Calculated properties

- MnTaSe$_{3}$ (P2$_{1}$/m): rVV10 mean distance from the Ta site to its 7 nearest neighbours 2.731 Å
- SrLuF$_{5}$ (Immm): GGA-PBEsol (remark: doubtful) hole mass (harmonic mean over directions) 3.216 m_e
- Mg$_{3}$Zn$_{3}$Se$_{2}$Te$_{4}$ (P3m1): LDA hole mass (harmonic mean over directions) 0.305 m_e
- actinium(III) oxide (P$\bar{3}$m1): HSE06+BSE refractive index at 589 nm with excitons 2.186
- K4IrS4 (C2/m): optB88-vdW (remark: not the ground state) net moment 0.33 μB/atom
- V$_{2}$ZnO (Cmcm): HSE volume 11.0 Å³/atom
- CsLiLaRuO$_{6}$ (F$\bar{4}$3m): BLYP density of states within about 0.2 eV of the Fermi level 0.527 states/eV per atom
- ordered Hg$_{0.2}$Cd$_{0.8}$S$_{0.4}$Te$_{0.6}$ (R3m): HSE computed band gap 0.49 eV